Calculated properties

1. NaSrHfNbO₆ (space group F4̄3m), (001) in-plane biaxial strain of +3%, no out-of-plane cell relaxation: r2SCAN mean electron effective mass 0.57 electron masses
2. Mg₂LuSbO₆ (space group C2/m): HSE06 theoretical band gap 4.27 eV